DFT results

Formula  Symmetry  System  Functional  Result
In3AlO6  R-3  -  DFT-HSE06  calculated direct band gap 3.53 eV; calculated E_gap with SO coupling 3.38 eV; ρ_calc 6.60 g/cm^3; formation energy with respect to competing phases 26 meV/atom
CsRbS4  I-42d  -  r²SCAN+rVV10  cell volume per atom 33.3 Å³ per atom
Li3Sc2Ir3  P4/mmm  -  DFT-r2SCAN  ΔEf -0.56 eV/atom
KNaCuNbOTe3  P2_1/c  -  DFT-HSE06  calculated direct band gap 2.00 eV; calculated E_gap with SO coupling 1.91 eV
K6BaTh6F30(02-21) slab  R-3  -  DFT-r2SCAN  specific surface energy 0.56 J m-2
Ti2WO7  P21/m  (001) surface  HSE06, as a correction to r²SCAN+rVV10  ionization energy I from DFT-HSE06 9.93 eV; HSE06 electron affinity of the most stable surface 6.97 eV
Ga4As2O9(0 1 1) slab  Cccm  -  DFT-r2SCAN  specific surface energy 0.93 J m-2
Fe12Al4C3  Im-3m  -  DFT-r2SCAN  cell volume per atom 11.3 Å³ per atom